{"compound": "silicon (100)-(2×1) with a single chlorine on each dimer atom", "system": "etch step (*Si)2(*SiCl)SiCl → the surface without it + SiCl2(g) (SiCl2 leaving, with its neighbour's Cl), periodic surface cell, 1.18 nm² in area", "method": "r²SCAN+rVV10", "remark": "this method missed its lab check on barriers; for the first to leave a perfect terrace", "activation barrier [eV]": 5.08, "reverse barrier (from the adsorbed products) [eV]": 0.08}
{"compound": "cubic indium phosphide", "space_group": "#216", "system": "substitutional lead impurity at the indium site", "method": "HSE", "remark": "a lower state may be missing; a further charge may be stable; this method missed its lab check", "highest stable charge [e]": 1, "lowest stable charge [e]": 0.00}
{"compound": "isolated neutral Ag–Ba atom pair", "system": "lowest-energy state found, ratio of the interatomic potential to the unscreened nuclear repulsion", "method": "scalar-relativistic r²SCAN", "remark": "not checked against measurements", "screening function (2.4 Å apart)": -4.49e-05, "screening function (2.6 Å apart)": -9.44e-05}
{"compound": "CoSi2 (cobalt disilicide)", "space_group": "#225", "system": "freestanding [100]-oriented nanowire, 0.42 nm in diameter,, 6-atom Co2Si4 repeat unit", "method": "PBEsol on rescaled r²SCAN geometries", "remark": "this method missed its lab check on elements' work functions", "work function [eV]": 4.38}
{"compound": "substitutional F_O defect at the (100) 180° domain wall of Pca2_1 HfO2", "system": "with the tetragonal pattern reversed and the polar layers in register, charge +1, defect at (0.25, 0.75, 0.25) of the non-polar parent's cell, 3-fold O site, one defect per 51 Å² of wall", "method": "PBEsol on r²SCAN+rVV10 geometries", "remark": "not checked against measurements; uncorrected for its images' field, which can attract the wall", "size of its energy difference between the two domains [eV]": 0.001}
{"compound": "an adlayer of atomic C on Ni(111)", "system": "0.85 nm² cell", "method": "r²SCAN+rVV10//rev-vdW-DF2", "remark": "not checked against measurements", "mean formation energy per adsorbate (1.2 per nm², against CH4(g) and H2(g)) [eV]": 1.95, "mean formation energy per adsorbate (4.7 per nm², against CH4(g) and H2(g)) [eV]": 1.93}
{"compound": "non-polar orthorhombic (Pbcn) HfO2 with uncompensated vacancies on 3.12% of the O sites", "system": "Hf32O62 supercell, cell shape and volume relaxed to zero stress", "method": "GGA-PBEsol", "remark": "not checked against measurements", "energy relative to the polar Pca21 phase [meV per formula unit]": 90.4}
{"compound": "bilayer SnSe2 with parallel AbC AbC stacking", "system": "stacking sequence read from the bottom up, capital letters denote anions", "method": "HSE06 on r²SCAN+rVV10 geometries", "remark": "not checked against measurements", "calculated band gap [eV]": 1.35}
{"compound": "bare W(110) surface", "system": "C atom (in C4H10Ga; bonded to 3 H and C; C-C 1.53 Å) of reacted GaEt3 (split into C4H10Ga (on W) and C2H5 (on W)), θ = 0.88 nm⁻²", "method": "PBEsol ΔSCF on r²SCAN+rVV10 geometries", "remark": "its lab check passed, but had no case like this; other products may be lower; a charge-transfer final state, so the main line may lie higher", "core-level C 1s binding energy (from the Fermi level, calibrated to one measured line) [eV]": 284.65}
{"compound": "Si(001) substrate with a SiO2 interfacial layer (IL) under HfO2", "system": "interface 4, the lower (001) face of Si against SiO2", "method": "HISS", "remark": "one small model of the interface; the same calculation in HSE06 missed its lab check", "valence band offset (VBM of Si less that of amorphous SiO2) [eV]": 4.29, "conduction band offset (CBM of amorphous SiO2 less that of Si) [eV]": 2.84}
{"compound": "a-InGaZnO4 obtained at a quenching rate of 270 K ps⁻¹", "system": "Ga atom (bonded to 4 O; 3.08 Å from the defect) at interstitial H (charge -1; as a hydroxyl; nearest metals Zn at 2.5 Å, Ga at 2.8 Å, In at 2.9 Å, Zn at 3.0 Å and Ga at 3.1 Å)", "method": "r²SCAN", "remark": "not checked against measurements; a learned potential made the glass; metals trap two of the electrons, and in HSE06 such forms are almost never as stable as charge +1; includes a lasting rearrangement of the glass; without the cell's charged background, about 0.2 eV higher per unit of positive charge; with the core hole its sign may differ", "initial-state Ga 1s binding-energy shift (relative to its element's mean in the defect-free film) [eV]": -0.10, "initial-state Ga 1s binding-energy shift (relative to the same atom without the defect) [eV]": -0.14}
{"compound": "gaseous [Sn(NEtMe)2]2", "method": "PBE0-D3(BJ)", "dipole moment [D]": 0.59, "HOMO energy [eV]": -5.56, "calculated HOMO-LUMO gap [eV]": 4.92, "zero-point energy [kJ/mol]": 1160.9, "standard entropy at 298 K [J/(mol K)]": 738, "harmonic wavenumber of the strongest infrared band [cm-1]": 2953}
{"compound": "gas-phase ion-pair formation e⁻ + GeMe(vinyl) → GeMe⁺ + C2H3⁻ + e⁻", "method": "ωB97M-V//ωB97X-D3(BJ)", "remark": "not checked against measurements", "thermochemical threshold energy at 0 K [eV]": 9.38}
{"compound": "the reaction cyclo[CH(SiH2)CHCHCHCH]* → (Cp)* + SiH2* on Si-terminated TiSi(210) (axes b < c < a)", "method": "rev-vdW-DF2", "remark": "the saddle is mainly another motion than the bond's breaking", "Si-C distance in the transition state (breaking bond) [Å]": 2.09, "magnitude of the transition state's imaginary frequency (rigid slab) [cm-1]": 66, "net Bader charge on the adsorbate in the transition state [e]": -0.62, "zero-point correction to the forward barrier [eV]": -0.02}
{"compound": "reaction Ti(HN(CH3)2)(N(CH3)2)N* → Ti(N(CH3)2)N* + HN(CH3)2* on N/Ti-terminated TiN(100)", "method": "harmonic transition-state theory on rev-vdW-DF2", "remark": "this method missed its lab check on barriers", "log10 of the forward rate constant in s⁻¹ (200 °C)": 1.9, "log10 of the forward rate constant in s⁻¹ (300 °C)": 3.8, "log10 of the forward rate constant in s⁻¹ (400 °C)": 5.2, "log10 of the backward rate constant in s⁻¹ (300 °C, per site at unit coverages)": 8.9}
{"compound": "Rh(CH3)(CO)2 + H → Rh(CO)2 + CH4 reaction with all species adsorbed on Al/Rh-terminated RhAl(110)", "method": "rev-vdW-DF2", "remark": "this method missed its lab check", "activation barrier from the separately adsorbed reactants [eV]": 0.83}